Calculations on monoclinic CdSiO3 (C2/m, no. 12) with DFT-PBEsol yield a D_calc of 5.814 g/cc, a ⟨dNN⟩ of 1.820 Å, a lattice constant a of 11.38 Å, a unit-cell parameter b of 2.849 Å, a unit-cell edge length c of 6.932 Å and an angle between the a and c axes of the conventional cell of 106.8 °. Measurements on CdSiO3 (monoclinic, P21/c) find a density of 5.1 g/cm³ (298 K).